Calculated properties

(111) surface of iridium with 25% of its fcc hollows occupied by oxygen in a 2×2 superstructure, surface Ir atom (bonded to 9 Ir, and to N of the adsorbate; 1.1 Å below the adsorbate-free surface's top heavy atom) beside intact adsorbed NMe3, adsorbate coverage of 0.98 per nm²; r²SCAN on r²SCAN+rVV10 geometries; Bader charge of Ir (ground state): 0.11 e; Bader charge of Ir (with the core hole, counting its charge): -0.06 e